{"formula": "monoclinic Cd2MnNbO6", "sg": "C2/m", "xc": "r2SCAN+U", "shortest Mn–O bond length [Å]": 1.93, "shortest Nb–O bond length [Å]": 1.96, "shortest Cd–O bond length [Å]": 2.15}
{"formula": "orthorhombic Nb3BAs", "sg": "Cmcm", "xc": "DFT (r2SCAN)", "shortest Nb–B bond length [Å]": 2.20, "shortest Nb–As bond length [Å]": 2.61}